At the DFT-r2SCAN level, B2 LiPd shows a bulk modulus of 82 GPa.

According to DFT-r2SCAN, CaPd5Au2 [I4/mmm] has a field gradient Vzz (Ca) of 0.32 ×10²¹ V/m², a field gradient's asymmetry (Ca) of 0.00, a quadrupole coupling size (Ca) of 0.311 MHz and a highest NQR line (Ca) of 0.067 MHz.

At the DFT-r2SCAN level, Ca2Sc4Bi3O2 [I4/mmm] shows an energy of formation of -1.72 eV per atom.

At the r2SCAN+U level, Zn2FeTeO6 [P1] shows a mean Bader charge (Zn) of 1.37 e, a mean Bader charge (Fe) of 1.53 e, a mean Bader charge (Te) of 3.40 e and a mean Bader charge (O) of -1.28 e.

According to DFT-r2SCAN, Mg$_2$CuZn$_2$ [No. 59] has an interband ε2 (3 eV) of 9.6 and an interband ε2 (5 eV) of 2.5.

According to r2SCAN+U, NiCrV$_4$O$_{12}$ [No. 1] has an elastic constant (C44) of 34.1 GPa, an elastic constant (C55) of 38.6 GPa, an elastic constant (C66) of 37.4 GPa, an elastic constant (C14) of -1.1 GPa, an elastic constant (C15) of -1.9 GPa and an elastic constant (C16) of 6.8 GPa.

According to DFT-r2SCAN, Ba2Pd6GaGe [C2/m] has a reflectance (450 nm) of 55 %, a reflectance (550 nm) of 51 %, a reflectance (633 nm) of 49 % and a reflectance (650 nm) of 49 %.

At the r2SCAN+rVV10 level, C$_{14}$H$_{14}$CoN$_8$O$_2$ [No. 14] shows an electrons per atom (filled shells, Co 3d) of 7.3, a band centre from the valence band top (filled shells, Co 3d) of -2.00 eV, an electrons per atom (filled shells, C 2p) of 2.5, a band centre from the valence band top (filled shells, C 2p) of -5.84 eV, an electrons per atom (filled shells, O 2p) of 4.5 and a band centre from the valence band top (filled shells, O 2p) of -4.56 eV.

According to r2SCAN+rVV10, C4H14Cl4N2Pd [P21/c] has a nearest neighbours (N–H) of 1.03 Å, a nearest neighbours (H–C) of 1.09 Å, a nearest neighbours (H–Cl) of 2.19 Å and a nearest neighbours (Pd–Cl) of 2.33 Å.

At the r2SCAN+rVV10 level, KScSnBr$_6$ [No. 163] shows a quadrupole coupling size (Sc) of 0.844 MHz, a highest NQR line (Sc) of 0.181 MHz, a field gradient Vzz (Sn) of 1.40 ×10²¹ V/m², a field gradient's asymmetry (Sn) of 0.00, a field gradient Vzz (Br) of -13.5 ×10²¹ V/m² and a field gradient's asymmetry (Br) of 0.36.

According to DFT-HSE06, K3CrBr6 [P21/c] has a calculated least direct gap of 3.38 eV.

According to r2SCAN+U, U$_2$Pu$_3$O$_{10}$ [No. 12] has an electrons per atom (filled shells, U 6d) of 1.4, a band centre from the valence band top (filled shells, U 6d) of -5.26 eV, an electrons per atom (filled shells, U 5f) of 2.6, a band centre from the valence band top (filled shells, U 5f) of -1.59 eV, an electrons per atom (filled shells, Pu 6d) of 1.3 and a band centre from the valence band top (filled shells, Pu 6d) of -5.13 eV.

At the r2SCAN+U level, KUGeO$_5$ [No. 15] shows a largest spin moment within a sphere of 0.89 μB, a mean spin splitting in the top 1 eV of filled states of 0.003 eV, a mean spin splitting in the bottom 1 eV of empty states of 0.032 eV and a best other order less best altermagnet of -0.2 meV per magnetic atom.

At the DFT-r2SCAN level, Zr$_4$AuZn [No. 123] (remark: metallic, and in good metals electrons carry most of the heat) shows a bulk over shear modulus of 2.50, a longitudinal sound speed of 4.56 km/s, a transverse sound speed of 2.33 km/s, a mean sound speed of 2.61 km/s, a Debye temperature of 283 K and a minimum lattice thermal conductivity of 0.68 W/(m K).

At the DFT-r2SCAN level, ZrTi$_5$C$_3$ [No. 12] shows a shear modulus of 106 GPa, a Young's modulus of 267 GPa, a Poisson ratio of 0.26, a density of 4.88 g/cm³, a hydrostatic bulk modulus of 185 GPa and a universal anisotropy index of 0.20.

At the DFT-r2SCAN level, LaNiRh [No. 74] shows a volume of 17.4 Å³ per atom.